Simulation summary

Within DD-PBE0 on HSE06 geometries, Mg on Ga's site next to P on N's site in wurtzite GaN (space group P63mc) (charge 0, spin 1/2, about C3v symmetry, nucleus: Ga with 4 N at 1.94 to 1.95 Å, 4.6 Å from the atom with the most spin, mean of 6 alike) (remark: the isotropic part lacks core polarization) is found to have an isotropic ⁶⁹Ga hyperfine coupling a of -6.72 MHz and an axial ⁶⁹Ga hyperfine coupling b (A∥ = a + 2b) of 0.87 MHz.

A Mg_Ga-Be_Ga pair in beta-Ga2O3 (space group C2/m, monoclinic) (charge -1, spin 1/2, on the Ga site with 4 O at a mean 1.84 Å and the Ga site with 6 O at a mean 2.00 Å, about C1 symmetry, nucleus: Ga with 4 O at 1.81 to 1.91 Å, 1.91 Å from the atom with the most spin) was studied in PBEsol on HSE06 geometries (remark: the isotropic part lacks core polarization), where its isotropic ⁶⁹Ga hyperfine coupling a equals -69.0 MHz and its axial ⁶⁹Ga hyperfine coupling b (A∥ = a + 2b) equals -1.25 MHz.